Calculated properties

Task: estimate the ωB97M-V//ωB97X-D3(BJ) result for the gas-phase dissociative ionization e⁻ + CHF2OCH3 → CHF2⁺ + OCH3 + 2 e⁻ (parent molecule: difluoromethyl methyl ether).
Answer: 0 K thermochemical limit for the reaction 12.87 eV

Q: What does r2SCAN on r2SCAN+rVV10 geometries give for one N2 molecule in HfSiO4 in non-crystalline form (at the migration bottleneck of one glass model, centred 1.55 Å from the nearest atom before gas insertion, tightest contact 2.42 Å from guest N to host O) (remark: not checked against measurements; a learned potential made the glass; bonds of the glass change; what the saddle joins is unconfirmed; the top is approximate, as no saddle converged)?
A: The permeation activation energy EP (maximum along the most favorable pathway through the glass, measured from the free gas) is 2.18 eV and the bottleneck energy of the easiest diffusion path through the glass, relative to the most stable site is 1.91 eV.

Task: estimate the r2SCAN result for a Zn atom (bonded to 4 O; 2.47 Å from the defect) at an O vacancy (charge +2; the missing O was bonded to 1 In, 1 Ga and 1 Zn; nearest metals In at 2.3 Å, Zn at 2.5 Å, Ga at 2.7 Å, In at 3.4 Å and In at 3.5 Å) in amorphous In-Ga-Zn-O (In:Ga:Zn = 1:1:4) (remark: not checked against measurements; a learned potential made the glass; without the cell's charged background, about 0.2 eV higher per unit of positive charge; with the core hole its sign may differ).
Answer: Zn 1s binding energy shift in the initial-state approximation, relative to the Zn mean in the pristine film 0.38 eV and initial-state chemical shift of the Zn 1s XPS binding energy from the same atom's defect-free value 0.45 eV

Task: estimate the a collision-limit estimate on PBE0-D3(BJ) result for the gas-phase reaction CrI3 → CrI2 + I (remark: not checked against measurements).
Answer: log10(k∞,max/s⁻¹) at 200 °C -0.5, log10(k∞,max/s⁻¹) at 300 °C 2.5 and log10(k∞,max/s⁻¹) at 400 °C 4.6

Task: estimate the r2SCAN result for a Zn atom (neighbours O at 1.98, 2.05, 2.09 and 2.33 Å; H at 1.74 Å; nearest metal In at 3.10 Å; 1.74 Å from the defect) at interstitial H (charge -1; as H on metal; nearest metals Zn at 1.7 Å, In at 2.0 Å, Zn at 2.1 Å, Ga at 2.7 Å and Ga at 3.4 Å) in a-InGaZnO4 (cooling rate 270 K/ps) (remark: not checked against measurements; a learned potential made the glass; usually not the lowest form at this charge; without the cell's charged background, about 0.2 eV higher per unit of positive charge; with the core hole its sign may differ).
Answer: Zn 1s binding energy shift in the initial-state approximation, relative to the Zn mean in the pristine film 0.47 eV and initial-state chemical shift of the Zn 1s XPS binding energy from the same atom's defect-free value 0.43 eV

Q: What does ωB97M-V//r2SCAN+rVV10 give for the reaction C5HF6O2* + H* → Hhfac at a full inhibitor layer of hexafluoroacetylacetone (enol) (bound by Hhfac + OH* → C5HO2F6* + H2O; 2.5 per nm²) on amorphous HfO2 with 6.7 OH per nm² (1.19 nm² cell) (remark: r2SCAN+rVV10 missed its lab check on layers' densities and losses; one patch of a glass that a learned potential made)?
A: The energy barrier is 1.78 eV, the E_rxn, adsorbed final state is 1.79 eV, the reaction energy with products at infinite separation is 2.55 eV and the product desorption energy is 0.76 eV.

Task: estimate the r2SCAN result for LiIrSn4 [I4/mcm, tetragonal] (r2SCAN lattice parameters and atomic positions).
Answer: areal ballistic conductance for transport normal to the (001) plane 0.269 ×10¹⁵ S/m², areal ballistic conductance for transport normal to the (100) plane 0.118 ×10¹⁵ S/m², areal ballistic conductance for transport normal to the (110) plane 0.124 ×10¹⁵ S/m², areal ballistic conductance for transport normal to the (101) plane 0.184 ×10¹⁵ S/m² and areal ballistic conductance for transport normal to the (111) plane 0.166 ×10¹⁵ S/m²

Q: What does rev-vdW-DF2 give for CH2C on the (111) surface of iridium precovered with 3.9 oxygen atoms per nm² (1.03 nm² surface supercell) (remark: this method missed its lab check on clean surfaces)?
A: The formation energy relative to CH4(g) and H2(g) is 1.61 eV and the coverage-induced change in adsorption energy from the clean surface (positive if weaker) is 0.27 eV.

Q: What does r2SCAN give for a Zn atom (bonded to 4 O; to 5 O without the defect; 2.79 Å from the defect) at interstitial H (charge -1; as H on metal; nearest metals In at 1.8 Å, Ga at 2.3 Å, Ga at 2.7 Å, Zn at 2.8 Å and Zn at 3.0 Å) in amorphous In-Ga-Zn oxide (In:Ga:Zn = 4:2:3) (remark: not checked against measurements; a learned potential made the glass; usually not the lowest form at this charge; without the cell's charged background, about 0.2 eV higher per unit of positive charge; with the core hole its sign may differ)?
A: The Zn 1s binding energy shift in the initial-state approximation, relative to the Zn mean in the pristine film is 0.14 eV and the initial-state chemical shift of the Zn 1s XPS binding energy from the same atom's defect-free value is 0.38 eV.

Task: estimate the HSE06 on r2SCAN+rVV10 geometries result for a free-standing (001) film of 2 cation layers cut from tetragonal (P42/nmc) ZrO2 (indexed on a 3.6 × 3.6 × 5.2 Å cell, bare) (remark: not checked against measurements; the k-mesh can miss a band edge).
Answer: E_vac − E_CBM(bulk) averaged over both faces 2.47 eV

Q: What does ωB97X-D3(BJ) give for the reactant complex of the gas-phase reaction Hf(CH3O)3Cp + cyclo[OSiH2OSiH2] → Hf(OSiH2OSiH2OCH3)(CH3O)2Cp (singlet; second reactant: a molecular model of a siloxane ring of two Si; surface modeled: silica)?
A: The Hf–O distance (bond broken in the reaction) is 2.11 Å, the bond order (Mayer) of the Hf–O bond broken on going from reactants to products is 0.53, the Si–O distance (bond broken in the reaction) is 1.71 Å, the bond order (Mayer) of the Si–O bond broken on going from reactants to products is 1.00, the separation of the hafnium and oxygen atoms between which the reaction forms a bond is 3.87 Å and the MBO(Hf–O) for the bond formed during the reaction is 0.00.

Task: estimate the r2SCAN+rVV10//rev-vdW-DF2 result for the reaction Hf(Cp)* → Hf* + (Cp)* on Hf/N-terminated HfN(100) (remark: the same calculation in rev-vdW-DF2 missed its lab check; the program warned about an electronic state; the saddle has no imaginary mode on a rigid slab; close to its periodic image, so may depend on the cell's size; a much lower path may exist).
Answer: Ea from the adsorbed reactant 1.68 eV

Task: estimate the B2GP-PLYP-D3(BJ)//ωB97X-D3(BJ) result for the gas-phase ion-pair formation e⁻ + PhNO2 → Ph⁺ + NO2⁻ + e⁻ (parent molecule: nitrobenzene) (remark: not checked against measurements).
Answer: 0 K thermochemical limit for the reaction 9.10 eV

Task: estimate the optB88-vdW//PBE0-D3(BJ) result for the gas-phase reaction Al(CH3CH(CH2)CH3)2(MeCp) → AlH(CH3CH(CH2)CH3)(MeCp) + CH3C(CH2)CH3 (remark: the same calculation in ωB97M-V missed its lab check).
Answer: ΔH_rxn at 298 K 91.5 kJ mol⁻¹

Q: What does PBEsol ΔSCF on HSE06 geometries give for a Zn atom (bonded to 5 O at 1.96 to 2.26 Å; 2.2 Å into the amorphous InGaZn4O7 from the interface) in a stack of non-crystalline HfO2 layer over a non-crystalline InGaZn4O7 underlayer (remark: atoms' shifts narrowly missed their lab check; one small model of the interface)?
A: The Zn 2p chemical shift from the average binding energy in the bulk-like region of the amorphous InGaZn4O7 is -0.16 eV, the initial-state contribution to the Zn 2p core-level shift relative to the mean line inside the amorphous InGaZn4O7 is -0.24 eV and the electronic relaxation contribution to the Zn 2p BE shift from the average over interior zinc atoms of the amorphous InGaZn4O7 is 0.08 eV.

Task: estimate the ωB97M-V//ωB97X-D3(BJ) result for the gas-phase dissociative ionization e⁻ + SiFI → SiF⁺ + I + 2 e⁻ (remark: not checked against measurements).
Answer: 0 K thermochemical limit for the reaction 10.24 eV